crystal	symmetry	method	nearest neighbours (Sc–Ge) [Å]	nearest neighbours (Sc–As) [Å]	nearest neighbours (Sc–Te) [Å]
Sc₈GeAs₃Te₄	#166	r2SCAN	2.70	2.71	2.98